First-principles data

Task: estimate the HSE06+D3(BJ) result for a complex of one oxygen vacancy and 2 fluorine atoms near the interface of amorphous Al2O3 on single-layer WSe2 (1.7 Å from interface 1 on the amorphous Al2O3 side) (remark: one site in one model; shallow levels aren't counted).
Answer: thermodynamically stable charge state over the entire 1L-WSe2 band gap 0.00 e